Computed values

Si dangling bond (backed by two O and one Si) with added OH near the interface of SiO2 on Si(110), d_int = 1.4 Å (in a-SiO2, from interface #1) | HISS (remark: one site in one model; the site was built around H, so may be tight; a lower structure may be missing; not checked against measurements) | passivation reaction energy (negative if exothermic) exchanging atoms with O2 molecules and H2 molecules (Fermi level at mid-gap of Si) -5.23 eV | E(products) − E(reactants) for passivation by H2O yielding 1/2 H2, with εF at silicon midgap -2.47 eV